First-principles data

Within r2SCAN meta-GGA, trigonal Fe-Pt compound Fe$_{3}$Pt$_{2}$ (P$\bar{3}$m1, trigonal) (remark: doubtful: it includes the strain energy of another functional's geometry) is found to have a formation enthalpy of 0.0 eV atom⁻¹. orthorhombic SiSSe (P222$_{1}$, orthorhombic) was studied in DD-RSH-CAM, where its calculated band-gap energy equals 2.9 eV. Within GGA-PBEsol, tetragonal Bi$_{2}$AsSeCl (I$\bar{4}$m2, tetragonal) (P = 2 GPa) is found to have an electronic density of states near the Fermi level (within about 0.2 eV) of 0.134 states/eV per atom. Within LAK, L12 TaCo$_{3}$ (Pm$\bar{3}$m, cubic) (uniaxial [111] strain of -1.5%) is found to have an electronic density of states near the Fermi level (within about 0.2 eV) of 0.589 states/eV per atom and a mean Fermi velocity ⟨v$_{F}$⟩ of 3.124 10⁵ m/s. Within GGA-PBEsol, tetragonal BaCuSeF (P4/nmm, tetragonal) is found to have a formation enthalpy of -2.0 eV atom⁻¹. cubic silver phosphide (Ag$_{3}$P) (Pm$\bar{3}$m, cubic) was studied in r2SCAN meta-GGA, where its average volume per atom equals 27 Å³/atom. Within r2SCAN+rVV10, MgNb3Ir2NiIn2 (Amm2) is found to have an average volume per atom of 16 Å³/atom. Within rev-vdW-DF2, NbVBr6 (P-31m) (on the lattice of NbVI6) is found to have a largest single-site spin moment (m$_{max}$) of 2.152 Bohr magnetons. La3CeCu2O8 (Amm2) was studied in BEEF-vdW, where its spin polarisation near the Fermi level equals 22.39 % and its largest single-site spin moment (m$_{max}$) equals 0.200 Bohr magnetons. Within r2SCAN meta-GGA, tetragonal CuAgB$_{2}$S$_{4}$ (I$\bar{4}$, tetragonal) is found to have a formation enthalpy of -0.4 eV atom⁻¹. Within HSE06+D3, trigonal HgInTeI (P3m1, trigonal) ((0001) plane strained biaxially by +1.6%) is found to have a calculated band-gap energy of 1.1 eV. Within r2SCAN meta-GGA, cubic Ni$_{2}$SiGe (Fm$\bar{3}$m, cubic) (P = 12 GPa) is found to have a cell length a of 5.623 Å, a crystallographic density D$_{x}$ of 8.148 g/cm^3, an average nearest-neighbor distance of 2.435 Å, a shortest Si–X distance (X in the first shell) of 2.435 Å, a longest Si bond length in the first coordination shell of 2.435 Å and a relative volume change of -5.854 %. Within r2SCAN meta-GGA, rhombohedral Hf-Mo compound Hf$_{4}$Mo (R$\bar{3}$m, rhombohedral) is found to have an electronic density of states near the Fermi level (within about 0.2 eV) of 0.777 states/eV per atom. Within GGA-PBEsol, anti-CdCl2-type Cs2O (R-3m) (+3% biaxial strain in the (0001) plane) is found to have a lowest zone-center optical phonon frequency (negative if imaginary) of 51.34 cm^-1, an average high-frequency dielectric constant of 4.512 and a mean long-wavelength refractive index of 2.124. Within HSE06 hybrid DFT, ScBi4Se7 (P-3m1) is found to have a calculated band-gap energy of 0.0 eV. rhombohedral CaZnCdTeO$_{6}$ (R3, rhombohedral) was studied in B3PW91, where its calculated lowest direct bandgap equals 3.904 eV and its optical transition energy (median) equals 11.09 eV.